DFT (PBEsol) gives a neutral lanthanum vacancy (site 3 of 3) in tetragonal ordered LaIn0.2Al0.8 (P4/mmm) (supercell size: 40 atoms) an electronic density of states near the Fermi level (within about 0.4 eV) of 0.692 states/eV per atom.

DFT (PBEsol) predicts that neutral ruthenium on the gallium site in trigonal Sc3RuCo2Ga3 (P31m) (supercell size: 27 atoms) has an electronic density of states near the Fermi level (within about 0.4 eV) of 0.822 states/eV per atom, a spin polarisation near the Fermi level of -2.34 %, a net μ_spin per cell of 1.027 Bohr magnetons and a maximum local spin moment of 0.257 Bohr magnetons.

hybrid DFT (HSE06) predicts that copper replacing platinum in C15 Laves phase BaPt2 (substituted fraction x = 1/16) has an electronic density of states near the Fermi level (within about 0.4 eV) of 0.352 states/eV per atom.

r2SCAN+SOC predicts that CaAu8Al4 (C2/m) has an electronic density of states near the Fermi level (within about 0.4 eV) of 0.294 states/eV per atom.

hybrid DFT (HSE06) gives a neutral C vacancy in Hf2ZnC (R-3m) (28-atom cell) an electronic density of states near the Fermi level (within about 0.4 eV) of 0.373 states/eV per atom.

GAM predicts that a neutral iron vacancy in tetragonal MnFe2CoNi8 (P4/mmm) (supercell size: 48 atoms) has an electronic density of states near the Fermi level (within about 0.4 eV) of 0.891 states/eV per atom, a spin polarisation near the Fermi level of -64.74 %, a net μ_spin per cell of 62.37 Bohr magnetons and a maximum local spin moment of 3.523 Bohr magnetons.

optPBE-vdW predicts that Ti2VTa3Ge3 (Amm2) has an electronic density of states near the Fermi level (within about 0.4 eV) of 0.842 states/eV per atom and a ΔE_mix vs. P-62m TiTaGe and P-62m VTaGe of 15.54 meV/atom.

AM05 predicts that neutral palladium on the gold site (site 2 of 2) in hexagonal PdAu6Sn (P-6m2) (supercell size: 24 atoms) has an electronic density of states near the Fermi level (within about 0.4 eV) of 0.349 states/eV per atom.

DFT (r2SCAN) predicts that monoclinic Ag3Al (C2/c) has an electronic density of states near the Fermi level (within about 0.4 eV) of 0.272 states/eV per atom.

optB88-vdW gives W substituting for V in VCo3 (Pm-3m) (1 in 8) an electronic density of states near the Fermi level (within about 0.4 eV) of 0.967 states/eV per atom.

Measurements on MnNi3 (Pm-3m) find an ordered moment of 3.2 μB (for Mn, ordered alloy). DFT (PBEsol) gives Cu3Au-type MnNi3 an electronic density of states near the Fermi level (within about 0.4 eV) of 1.114 states/eV per atom, a spin polarisation near the Fermi level of 18.78 % and a maximum local spin moment of 3.050 Bohr magnetons.

r2SCAN+SOC predicts that Pt substituting for Ge in Hf4Co7Ge6 (Im-3m) (1 in 12) has an electronic density of states near the Fermi level (within about 0.4 eV) of 0.439 states/eV per atom.

HSEsol predicts that neutral titanium on the aluminum site in tetragonal TiAlN (I-4m2) (supercell size: 30 atoms) (remark: doubtful: the average over energy may be far from the value at the Fermi level itself, and can even change the other way) has an electronic density of states near the Fermi level (within about 0.4 eV) of 0.348 states/eV per atom.

DFT (r2SCAN) predicts that cubic Mn4Rh4Co3IrSi4 (P-43m) has an electronic density of states near the Fermi level (within about 0.4 eV) of 0.229 states/eV per atom, a spin polarisation near the Fermi level of 91.79 %, a maximum local spin moment of 3.632 Bohr magnetons and a ΔE_mix vs. F-43m MnRhCoSi and F-43m MnRhIrSi of -3.091 meV/atom.

HISS predicts that neutral interstitial nickel in rhombohedral nickel (R-3m) (supercell size: 27 atoms) (remark: doubtful: the run may have ended in a false, metastable or unconverged electronic or spin state) has an electronic density of states near the Fermi level (within about 0.4 eV) of 0.217 states/eV per atom, a spin polarisation near the Fermi level of -17.78 %, a net μ_spin per cell of 23.9 Bohr magnetons and a maximum local spin moment of 1.062 Bohr magnetons.

optPBE-vdW predicts that magnesium replacing bismuth (site 1 of 2) in rhombohedral Bi3Se4 (R-3m) (substituted fraction x = 1/12) has an electronic density of states near the Fermi level (within about 0.4 eV) of 0.370 states/eV per atom.

OFR2 gives zinc replacing silicon in AlB2-type yttrium disilicide (substituted fraction x = 1/16) an electronic density of states near the Fermi level (within about 0.4 eV) of 0.485 states/eV per atom.

BEEF-vdW gives rhombohedral CaRhSb2 (R3m) an electronic density of states near the Fermi level (within about 0.4 eV) of 0.416 states/eV per atom.

vdW-DF3-opt1 predicts that a neutral lanthanum vacancy in tetragonal LaNi2Si2 (P4/nmm) (supercell size: 30 atoms) has an electronic density of states near the Fermi level (within about 0.4 eV) of 0.613 states/eV per atom.

SCAN+rVV10 gives iron replacing copper in tetragonal MgAgCu (P4/nmm) (substituted fraction x = 1/8) an electronic density of states near the Fermi level (within about 0.4 eV) of 0.322 states/eV per atom, a spin polarisation near the Fermi level of -15.15 %, a net μ_spin per cell of 2.793 Bohr magnetons and a maximum local spin moment of 2.794 Bohr magnetons.

r2SCAN+D3(BJ)-ATM predicts that titanium replacing tantalum (next to 7 Mo and 7 Ta) in rhombohedral Ta3Mo2 (R-3m) (substituted fraction x = 1/21) has an electronic density of states near the Fermi level (within about 0.4 eV) of 0.756 states/eV per atom.

HSE12s gives tetragonal La2Rh3CuAl4 (P-4m2) an electronic density of states near the Fermi level (within about 0.4 eV) of 0.602 states/eV per atom.

r2SCAN+D3(BJ)-ATM predicts that cadmium replacing palladium (next to 2 Pd and 8 Ti) in tetragonal Ti3Pd5 (P4/mmm) (substituted fraction x = 1/20) has an electronic density of states near the Fermi level (within about 0.4 eV) of 0.679 states/eV per atom.

HISS gives Cr2Pd4AgAu (I4/mmm) (remark: doubtful: the cells may be in different spin or electronic states, so their differences needn't come from the stated change) an electronic density of states near the Fermi level (within about 0.4 eV) of 0.251 states/eV per atom, a spin polarisation near the Fermi level of 9.16 %, a maximum local spin moment of 3.765 Bohr magnetons and a ΔE_mix vs. P4/mmm CrPd2Au and P4/mmm CrPd2Ag of -53.91 meV/atom.